Computed values

ordered Ba₀.₅Sr₀.₅GaAl in P4mm
functional: r2SCAN
real part ε1 of the complex permittivity for 633 nm light: 7.7
imaginary part of the relative permittivity at 633 nm: 31

ZnPt₅P in P4/mmm
functional: r2SCAN
real part ε1 of the complex permittivity for 633 nm light: 0.79
imaginary part of the relative permittivity at 633 nm: 33

Cr₂PaB₆ in Immm
functional: r2SCAN
real part ε1 of the complex permittivity for 633 nm light: -0.48
imaginary part of the relative permittivity at 633 nm: 24

Ag₂IrSc₃ in Cmmm
functional: r2SCAN
real part ε1 of the complex permittivity for 633 nm light: -3.6
imaginary part of the relative permittivity at 633 nm: 9.1

Sn₂P in Cmcm
functional: r2SCAN
real part ε1 of the complex permittivity for 633 nm light: -24
imaginary part of the relative permittivity at 633 nm: 37

Ti4Ru7Ge6 in Im-3m
functional: r2SCAN
real part ε1 of the complex permittivity for 633 nm light: 5.7
imaginary part of the relative permittivity at 633 nm: 31

AlCoSc in P-62m
functional: r2SCAN
real part ε1 of the complex permittivity for 633 nm light: 5.6
imaginary part of the relative permittivity at 633 nm: 23

SnRu₅Hf₄ in P4/mmm
functional: r2SCAN
real part ε1 of the complex permittivity for 633 nm light: 9.2
imaginary part of the relative permittivity at 633 nm: 21

IrNiSe₄ in C2/m
functional: r2SCAN+rVV10
real part ε1 of the complex permittivity for 633 nm light: -2.5
imaginary part of the relative permittivity at 633 nm: 15

ZnCuMg in P-4m2
functional: r2SCAN
real part ε1 of the complex permittivity for 633 nm light: -19
imaginary part of the relative permittivity at 633 nm: 17

Ni₄NbGe₂ in P4₂/mnm
functional: r2SCAN
real part ε1 of the complex permittivity for 633 nm light: -2.3
imaginary part of the relative permittivity at 633 nm: 19

Y₄Si₇ in Pmm2
functional: r2SCAN
real part ε1 of the complex permittivity for 633 nm light: -1.7
imaginary part of the relative permittivity at 633 nm: 22

HfMgSc₂N in P4/mmm
functional: r2SCAN
real part ε1 of the complex permittivity for 633 nm light: 3.0
imaginary part of the relative permittivity at 633 nm: 17

RhMg in C2/m
functional: r2SCAN
real part ε1 of the complex permittivity for 633 nm light: -3.7
imaginary part of the relative permittivity at 633 nm: 27

GaIr₂LaCa in Imm2
functional: r2SCAN
real part ε1 of the complex permittivity for 633 nm light: 0.35
imaginary part of the relative permittivity at 633 nm: 15

Mg14ZnAl in P4/mmm
functional: r2SCAN
real part ε1 of the complex permittivity for 633 nm light: -33
imaginary part of the relative permittivity at 633 nm: 11